RPBE run on beta-Sn twin boundary with twin plane (433) (remark: the same calculation in r2SCAN missed its lab check; a lower structure may exist; may depend on the cell's size; the boundary is a wide layer; sensitive to the k-points) finished: E_GB = 0.172 J/m²
GGA-PBEsol run on Σ59 (7-13)[11-2] symmetric tilt grain boundary in fluorite NiSi2 (remark: not checked against measurements) finished: E_GB = 1.069 J/m²
r²SCAN run on the (109)[010] symmetric tilt grain boundary in C11b WSi2 (remark: not checked against measurements) finished: E_GB = 2.083 J/m², excess volume divided by interface area, δV = 0.26 Å
RPBE run on the asymmetric 52.2° grain boundary (3 -4 0)/(2 -11 10) (Σ75) in fcc Cu (remark: not checked against measurements; may depend on the cell's size) finished: E_GB = 0.76 J/m²